[HISS] a Ge dangling bond (backed by three Ge) with N in place of the Ge near the interface of GeO2 on Ge(001), 1.5 Å into the Ge from interface 2 (remark: one site in one model; one charge is only metastable; the same calculation in HSE06 missed its lab check): defect level (0/-1) above E_V of germanium = 1.06 eV, defect level (-1/-2) above E_V of germanium = 1.21 eV
[HSE06] interstitial hydrogen near the interface between HfO2 and Ge(001), 7.0 Å into Ge, measured from interface 1, the upper (001) Ge face in contact with HfO2, 2 Ge bonds (q = +1), 1 Ge bonds (q = -1) (remark: one site in one model; a metastable level; this method missed its lab check): defect level (+1/0) above E_V of germanium = 0.50 eV, energy from the +1/0 defect level up to the conduction band minimum of germanium = 0.17 eV, E_t − E_v (+1/0), a-HfO2 = 2.30 eV, E_CBM(a-HfO2) − ε(+1/0) = 3.25 eV, defect level (0/-1) above E_V of germanium = 0.17 eV, energy from the 0/-1 defect level up to the conduction band minimum of germanium = 0.50 eV